Simulation summary

Within r2SCAN-D4//ωB97X-D3(BJ), the HfFCl⁻ + F dissociation channel of electron attachment to an isolated HfF2Cl molecule (remark: not checked against measurements) is found to have a thermodynamic energy threshold E_thr at 0 K of 5.93 eV.
Within PBE0-D3(BJ)//ωB97X-D3(BJ), the RhF⁻ + F dissociation channel of electron attachment to an isolated RhF2 molecule (remark: not checked against measurements; a ground state's spin is unsure) is found to have a thermodynamic energy threshold E_thr at 0 K of 3.12 eV.
Si(nPr)(OMe)3 adsorbed on bare TiN(100) (coverage 0.56 per nm², intact) was studied in vdW-DF2, where its closest bonding distance of adsorbate O to surface Ti equals 2.11 Å.
Within r2SCAN+rVV10, a C atom (in C2H6N; bonded to 3 H and N; one of 2 alike) of reacted HfCp(NMe2)3 (split into C9H17HfN2 (on Mo and O) and C2H6N (on Mo)) on Mo(110) slab with a p(2×1) array of O adatoms in threefold-coordinated hollows (½ monolayer) (surface concentration Γ = 0.89 nm⁻²) (remark: other products may be lower) is found to have a C-H bond length (min) of 1.09 Å, a C-H bond length (max) of 1.10 Å, an internuclear distance of the carbon-nitrogen bond of 1.47 Å and a vertical distance above the highest heavy atom of the adsorbate-free surface of 1.7 Å.